Simulation summary

With HSE06 on r2SCAN geometries, we obtain for an O atom (bonded to 4 In; to 3 In without the defect; 3.63 Å from the defect) at interstitial H (charge -1; as H on metal; nearest metals Ga at 1.6 Å, In at 2.4 Å, In at 3.1 Å, In at 3.3 Å and Ga at 3.6 Å) in amorphous indium gallium oxide with an atomic In:Ga ratio of 3:1 (remark: such values missed their lab check; a learned potential made the glass; usually not the lowest form at this charge; includes a lasting rearrangement of the glass) a C_Q (e²qQ/h) of ¹⁷O of 2.92 MHz.